At the r2SCAN level, the 119Sn nuclear gamma resonance (NGR) spectrum of LaPdAuSn2 (#11) shows a mean isomer shift δ with respect to CaSnO3 or SnO2 of 1.88 mm/s.

At the r2SCAN level, the 119Sn Mössbauer spectrum of Ni3Sn2V(PO4)6 (R3) shows a mean isomer shift δ with respect to CaSnO3 or SnO2 of 0.02 mm/s.

At the r2SCAN level, the 119Sn nuclear gamma resonance (NGR) spectrum of Ca5Sn3 (#140) shows a mean isomer shift δ with respect to CaSnO3 or SnO2 of 1.91 mm/s.

According to r2SCAN, the 119Sn Mössbauer spectrum of Pd12CuSn3 (P4/mmm) has a mean isomer shift δ with respect to CaSnO3 or SnO2 of 1.63 mm/s.

At the r2SCAN level, the 119Sn Mössbauer spectrum of AuSn3P2 (I4/mmm) shows a mean isomer shift δ with respect to CaSnO3 or SnO2 of 2.39 mm/s.

According to r2SCAN, the 119Sn nuclear gamma resonance (NGR) spectrum of CoNi2Sn4 (#12) has a mean isomer shift δ with respect to CaSnO3 or SnO2 of 1.94 mm/s.

At the r2SCAN level, the 119Sn nuclear gamma resonance (NGR) spectrum of Li5ScSn6 (#10) shows a mean isomer shift δ with respect to CaSnO3 or SnO2 of 2.28 mm/s.

According to r2SCAN, the 119Sn Mössbauer spectrum of Sc2Ru3Sn5 (I-43m) has a mean isomer shift δ with respect to CaSnO3 or SnO2 of 1.85 mm/s.